Calculated properties

GGA-PBE predicts that Fe₁₂Ni₁₁C₆ [Fm-3m] has a magnetic moment of 0.89 μB per atom.